r2SCAN molecular dynamics gives the recoil ejection of SiF from the surface of dimerized Si(100) (2×1) carrying 6.8 F atoms/nm² on former H sites of an adlayer of one H per dimer atom (SiF recoiling as a unit along the outward normal, bound to the surface by 3 Si–Si bonds, its Si initially 1.51 Å below the uppermost atom, 1.18 nm² supercell at 0 K) (remark: not checked against measurements) an estimated outward kinetic energy of the ejected SiF after a recoil of 8.461 eV of 0.31 eV and an estimated outward kinetic energy of the ejected SiF after a recoil of 9.091 eV of 1.13 eV.